Calculated properties

HSE predicts that NbSi2C3 (space group I-4m2) (remark: doubtful: it includes the strain energy of another functional's geometry) has an enthalpy of formation of 0.09 eV/atom.

LDA predicts that Hf2BC (space group Amm2) has a calculated E_gap of 0.00 eV.

r²SCAN predicts that CsNaPH (space group P3m1, No. 156) (under 3 GPa pressure) has a static dielectric constant of 8.2.

GGA-PBEsol gives Hf₆O (space group P3̄1m, No. 162) a ρ of 13.61 g/cm3, a mean nearest-neighbour (NN) spacing of 2.246 Å, a unit-cell parameter a of 5.499 Å, a lattice constant c of 5.064 Å and a mean first-shell distance at the Hf site of 2.246 Å.